crystal & symmetry & system & theory & remark & result & experiment \\
\hline
trigonal AuBiS2 & P3m1 & - & PBEsol & doubtful & lattice constant a 4.168 Å; lattice constant c 6.923 Å & - \\
monoclinic Br4Ti & C2/c & biaxially strained by +2.4% in the (001) plane & r2SCAN+D3(BJ) & - & lattice constant a 12.57 Å; lattice constant b 7.720 Å; lattice constant c 6.273 Å; density 4.009 g/cm³; mean distance to the nearest neighbour 2.414 Å; shortest distance from Ti to its first shell of neighbours 2.345 Å & unstrained Br4Ti (β, Pa-3): density = 3.37 g/cm³ (298 K) \\